When InCu3O2 [R-3m] is calculated with DFT (PBE), the DOS near E_F (about ±0.4 eV) is 0.112 states/eV per atom.

When Zr2TaC2N [I4/mmm] is calculated with DFT (PBEsol), the DOS near E_F (about ±0.4 eV) is 0.288 states/eV per atom.

We ran DFT (PBEsol) on ordered Rb0.5K0.5Ba3 [P-6m2] and found that its DOS near E_F (about ±0.4 eV) is 1.582 states/eV per atom.

When NbTi3Si4 [Pmmm] is calculated with DFT (PBE), the DOS near E_F (about ±0.4 eV) is 0.573 states/eV per atom.

When a V_Hf⁰ center in HfSiTe [P4/nmm] (24-site supercell) is calculated with r2SCAN+D3(BJ), the DOS near E_F (about ±0.4 eV) is 0.344 states/eV per atom.

When Hf substituting for W in WMoCuAl5 [P4/mmm] (1 in 4) is calculated with optB86b-vdW, the DOS near E_F (about ±0.4 eV) is 0.267 states/eV per atom.

When a Zn_Mg center in Au2Mg [I4/mmm] (20% Zn doping) is calculated with AM05, the DOS near E_F (about ±0.4 eV) is 0.291 states/eV per atom.

When Ni3Al5 [C2/m] is calculated with DFT (r2SCAN), the DOS near E_F (about ±0.4 eV) is 0.375 states/eV per atom.

When a V_Si⁰ center (site 7 of 7) in Si7C5Ge2 [P1] (28-site supercell) is calculated with DFT (PBE), the DOS near E_F (about ±0.4 eV) is 0.145 states/eV per atom.

When a F_i⁰ center in WZrSb2Cl2 [P-6m2] (24-site supercell) is calculated with rev-vdW-DF2, the DOS near E_F (about ±0.4 eV) is 0.459 states/eV per atom.

When B4N3As [Pmm2] is calculated with DFT (r2SCAN), the DOS near E_F (about ±0.4 eV) is 0.016 states/eV per atom.

We ran DFT (PBE) on TiCuAl4 [Cmmm] and found that its DOS near E_F (about ±0.4 eV) is 0.467 states/eV per atom.

When Pb substituting for Sn (site 2 of 2) in Cu5AuSn2 [Amm2] (12.5% Pb) is calculated with DFT (r2SCAN), the DOS near E_F (about ±0.4 eV) is 0.258 states/eV per atom.

When SnGe6Si [P3m1] is calculated with GFN1-xTB (tight binding), the DOS near E_F (about ±0.4 eV) is 0.091 states/eV per atom.

We ran optB88-vdW on In3GaAs2Sb2 [Pm] and found that its DOS near E_F (about ±0.4 eV) is 0.398 states/eV per atom.

We ran DFT (r2SCAN) on CdGeN2 [R3m] (remark: doubtful) and found that its DOS near E_F (about ±0.4 eV) is 0.097 states/eV per atom.

We ran DFT (PBE) on Ta3Nb3S4O4 [Pm] and found that its DOS near E_F (about ±0.4 eV) is 0.396 states/eV per atom.

We ran r2SCAN+rVV10 on a V_Na⁰ center in Na2Ti2Sb2O [I4/mmm] (35-site supercell) (remark: doubtful: the average over energy may be far from the value at the Fermi level itself, and can even change the other way) and found that its DOS near E_F (about ±0.4 eV) is 0.456 states/eV per atom.

When an Au_Cu center in Ag2CuSn [Pmm2] (25% Au doping) is calculated with WC, the DOS near E_F (about ±0.4 eV) is 0.264 states/eV per atom.

We ran DFT (PBE) on NaLiTi4O8 [F-43m] and found that its DOS near E_F (about ±0.4 eV) is 0.350 states/eV per atom and its mixing energy relative to LiTi2O4 and NaTi2O4 in the I41/amd structure is 7.654 meV per atom.

When a V_Bi⁰ center in BiTaS4 [Cm] (36-site supercell) is calculated with r2SCAN+D3(BJ)-ATM, the DOS near E_F (about ±0.4 eV) is 0.211 states/eV per atom.

When Sc substituting for Nb (3-fold site) in Ti3Nb3Al2C4 [P-3m1] (16.7% Sc) is calculated with rSCAN, the DOS near E_F (about ±0.4 eV) is 0.296 states/eV per atom.

We ran DFT (PBE) on a V_Zr⁰ center in HfZrTiN3 [I4mm] (30-site supercell) and found that its DOS near E_F (about ±0.4 eV) is 0.299 states/eV per atom.

When Ga substituting for Si (next to 3 Co, 1 Ni and 6 Si) in TiCoNiSi6 [P3m1] (16.7% Ga) is calculated with AM05, the DOS near E_F (about ±0.4 eV) is 0.353 states/eV per atom.

We ran DFT-LDA on LiPd2Sn [Fm-3m] and found that its DOS near E_F (about ±0.4 eV) is 0.403 states/eV per atom.

We ran DFT (PBEsol) on Ta3TiGe2Si6 [C2] (remark: doubtful: the average over energy may be far from the value at the Fermi level itself, and can even change the other way) and found that its DOS near E_F (about ±0.4 eV) is 0.342 states/eV per atom.

When SbVSe4 [P-6m2] is calculated with PBE+D3(BJ), the DOS near E_F (about ±0.4 eV) is 0.513 states/eV per atom, the spin polarization ratio near the Fermi energy is -11.09 % and the highest spin moment of any atom is 0.972 μ_B.

When a Pd_Ir center in Ba2CaIrO6 [Fm-3m] (on 1 of 4 sublattice sites) is calculated with DFT (PBE) (remark: not the ground state; doubtful), the DOS near E_F (about ±0.4 eV) is 0.416 states/eV per atom, the total spin moment per cell is 6.915 μ_B and the highest spin moment of any atom is 1.159 μ_B.

When a Cu_Pd center in PdAu [P4/nmm] (on 1 of 16 sublattice sites) is calculated with DFT (PBE) (remark: doubtful), the DOS near E_F (about ±0.4 eV) is 0.715 states/eV per atom.

When Ru [Fm-3m] is calculated with DFT (r2SCAN), the DOS near E_F (about ±0.4 eV) is 1.005 states/eV per atom.

When a P_O center (4-fold site) in SrNbO3 [C2/m] (on 1 of 18 sublattice sites) is calculated with DFT-LDA, the DOS near E_F (about ±0.4 eV) is 0.238 states/eV per atom.

We ran DFT (r2SCAN) on a Ge_Al center in fluorite-type PtAl2 [Fm-3m] (on 1 of 16 sublattice sites) and found that its DOS near E_F (about ±0.4 eV) is 0.366 states/eV per atom.